DFT results

When lead cadmium sulfide (PbCd3S4) [Cm] is calculated with r²SCAN, the harmonic mean of the directional hole effective masses is 0.927 m₀.

We ran r²SCAN on niobium substituting for titanium in hafnium titanium indium nitride (HfTiInN) [P-3m1] (on 1 of 8 sublattice sites) and found that its lattice parameter a is 3.175 Å, its lattice parameter c is 14.36 Å, its average of the 3 shortest interatomic distances from the doping site is 2.188 Å and its ΔV/V (per-atom volumes) is 0.594 %.

We ran HSE06 on aluminum substituting for silicon (next to 1 Ge and 3 Si) in ordered Si0.5Ge0.25Sn0.25 [P2/m] (on 1 of 16 sublattice sites) and found that its computed energy gap between occupied and unoccupied states is 0.000 eV.

We ran PBEsol on hafnium substituting for titanium (12-fold site) in intermetallic Ti6CuGa2 [P-62m] (on 1 of 18 sublattice sites) and found that its substitutional energy is 0.14 eV.

We ran HSE06 on magnesium rhodium aluminum silicide (Mg2Rh4AlSi) [P4/mmm] and found that its computed E_g is 0.00 eV.

When niobium molybdenum silicide (Nb2MoSi2) [P4/mbm] is calculated with HSE06, the near-Fermi-level density of states (DOS, window half-width ≈ 0.4 eV) is 0.467 states/eV per atom.

When a freestanding sheet of AsP3 [Pm] (1-layer slab) is calculated with HSE12, the computed E_g is 2.84 eV.

We ran HSE06 on a neutral iridium self-interstitial in intermetallic Sr2IrCu3Ga4 [P-4m2] (30-atom simulation cell) and found that its near-Fermi-level density of states (DOS, window half-width ≈ 0.4 eV) is 0.356 states/eV per atom.